1. gas-phase ion-pair formation e⁻ + TaF4(OiPr) → TaF3(OiPr)⁺ + F⁻ + e⁻: r²SCAN-D4//ωB97X-D3(BJ) (remark: not checked against measurements) reaction threshold energy from thermochemistry at 0 K 9.17 eV
2. gas-phase dissociative ionization e⁻ + GeMe2Br2 → GeMe2Br + Br⁺ + 2 e⁻: CCSD(T)//ωB97X-D3(BJ) (remark: not checked against measurements) reaction threshold energy from thermochemistry at 0 K 15.32 eV
3. the gas-phase ion-pair formation e⁻ + SnBrI → SnBr⁺ + I⁻ + e⁻: PBE0-D3(BJ)//ωB97X-D3(BJ) (remark: not checked against measurements) reaction threshold energy from thermochemistry at 0 K 6.88 eV
4. gas-phase dissociative electron attachment e⁻ + SeHEt → SeEt + H⁻: PBE0-D3(BJ)//ωB97X-D3(BJ) (remark: not checked against measurements) reaction threshold energy from thermochemistry at 0 K 2.54 eV